Computed values

With r2SCAN+D4, we obtain for GeSeS (P21/c) a formation energy of -0.35 eV per atom. With r2SCAN, we obtain for the (112) surface of SrCa15Ge16N32 (I-4) (remark: may be polar) a surface energy of 1.84 J/m². With r2SCAN, we obtain for CuSi23O48 (C2, no. 5) a theoretical band gap of 0.80 eV. Calculations on interstitial He in Fe5B2 (Cmmm) with r2SCAN yield a binding energy of one added He atom of -4.54 eV, a volume that one added He atom takes up of 8.1 Å³ and a change of the cell's net moment with one He atom added of 1.05 μB. Calculations on Hg3TeS2 (Cc) with HSE06 yield a theoretical least direct gap of 0.12 eV. Calculations on Sr2InRuO6 (C2/m, no. 12) with r2SCAN yield a shear modulus of 57 GPa and a Young's modulus of 154 GPa. Calculations on PbLa2Te4 (I-42d, no. 122) with HSE06 yield a theoretical least direct gap of 1.79 eV. Calculations on Sc3MoN4 (I-43m, no. 217) with HSEsol yield a theoretical least direct gap of 1.57 eV and a density of 5.64 g/cm³. Calculations on ZrSbSe (Immm) with r2SCAN yield a formation energy of -1.08 eV per atom. Calculations on ThGeO4 (I41/a) with r2SCAN yield a depth of the self-trapped hole's level of 1.90 eV and a hole self-trapping energy of 0.66 eV. Calculations on Ho2CuSb4 (P-4m2, no. 115) with r2SCAN+rVV10, for its lowest face yield a surface energy of 0.88 J/m² and a work function of 4.36 eV. Calculations on a neutral missing boron atom (V_B) in MgB2O4 (Pbcn, no. 60) with r2SCAN yield a change of the net moment by a vacancy of 1 μB.